Relaxed structures from a DFT study of the gas-phase insertion ZrCl4 + GeH2 → Zr(GeH2Cl)Cl3

They can include metastable forms and fragments. Learned potentials proposed many of the starting structures.

A free molecule (4 Cl, 1 Ge, 2 H and 1 Zr atoms, singlet), relaxed in ωB97X-D3(BJ):
8
pbc="F F F"
Zr 0.591 0.995 -0.077
Cl 2.622 0.803 -1.187
Cl -0.704 2.274 -1.534
Cl 0.571 2.222 1.895
Cl 0.908 -1.251 1.171
Ge -1.017 -1.153 -0.133
H -2.113 -1.493 0.893
H -0.857 -2.396 -1.028
